Computed values

Within r2SCAN+rVV10 with HSE06 band edges, RuAl(100) [Pm-3m]/SrZn2P2(0001) [P-3m1], coincidence cell 2 (remark: this method failed a lab check: a barrier's change between two metals on one substrate) is found to have an electron barrier height of 0.511 eV and a hole barrier height of 0.935 eV.